With r2SCAN+rVV10, we obtain for an Ir(111)/SrO-terminated SrTiO3(001) stack (remark: the interface didn't stay intact; this method failed a lab check: a work of adhesion's change between two substrates) an interfacial work of separation of 0.98 J/m2, a work of adhesion (capped at twice the metal surface energy) of 0.98 J/m2 and a contact angle θ of 131 °. Calculations on crystalline IrTa deposited on a-Al2O3, interfacial oxygen 7 nm⁻² with r2SCAN (remark: a learned potential made the glass; this method failed its lab check) yield a WF_eff of 5.027 eV. Calculations on a SrCu2O2(100) [I41/amd]/GeSb2Te4(0001) [R-3m] stack with r2SCAN+rVV10 with HSE06 band edges yield a valence band offset E_v(SrCu2O2) − E_v(GeSb2Te4) of -0.61 eV. Calculations on In3Pt deposited on a-HfSiO4 with r2SCAN with HSE06 band edges (remark: a learned potential made the glass; doubtful) yield a p-SBH of 4.561 eV.